Calculated properties

a NiAl bicrystal (CsCl structure type) with Ni atoms replaced by W at its Σ9 (221)[1-10] symmetric tilt boundary (segregant areal density 1.35 nm^-2) was studied in RPBE (remark: not checked against measurements; a lower structure may exist), where its energy of segregation from the same kind of site in bulk NiAl to the most stable site (negative if bound) equals -0.64 eV.